Simulation summary

Task: estimate the r²SCAN result for the (100) surface of ReGa3 (P42/mnm) (16.2 Å film).
Answer: vacuum work function 4.42 eV

Q: What does r2SCAN+SOC give for Ba2Ga3Si(11-20) surface (#187) (6.5-Å-thick slab)?
A: The vacuum work function is 3.08 eV.

Task: estimate the r²SCAN result for As2Cu2Y(11-20) surface (#164) (6.0-Å-thick slab).
Answer: vacuum work function 4.39 eV

Task: estimate the r²SCAN result for the (10-10) surface of Sc2TiB6 (P6/mmm) (13.9 Å film).
Answer: vacuum work function 3.58 eV